Calculated properties

r²SCAN predicts that a hole trapped by its own lattice distortion in BeSiAsP [Cc, #9] (remark: no self-trapped carrier was found) has a trapping energy of 0.00 eV.
r²SCAN predicts that a (101̄)-oriented Ca₃Ga₂P₄ surface [C2/c, #15] (Ga termination above CaP) has a surface energy of 0.59 J/m².
r²SCAN+rVV10 with HSE06 band edges predicts that the Teᵢ defect in HgZn₃Te₄ [Pmn2₁, #31] has an emission width at 300 K (electron capture at charge +1) of 0.29 eV.
r²SCAN gives a (401̄)-oriented MgGa₄O₇ surface [C2/c, #15] (MgGa₄O₇ termination above MgGa₄O₇) an outer atoms move out from slab middle (Mg) of -0.28 Å.